DFT results

Si0.5Ge0.5(100) with OH and H coadsorbed at the Si and Ge sites, respectively, of every dimer, on alternate sides of the row, C atom (in C8H25HfN4; bonded to 3 H and N; C-N 1.44 Å; one of 6 alike) of reacted Hf(NMe2)4 (turned into C8H25HfN4 (with H from the slab, on O)), coverage = 0.82/nm2; HSE06 ΔSCF on r2SCAN+rVV10 geometries (remark: not checked against measurements; one random arrangement of the alloy; other products may be lower); C 1s core-level shift (CLS) vs. C bonded to 3 H and N in gas-phase TDMAH, averaged over 8 such atoms -0.67 eV